First-principles data

* SiGeO4 [Cmmm, No. 65], ε_[001] = +3%, uniaxial: HSE06@PBE calculated energy gap 4.29 eV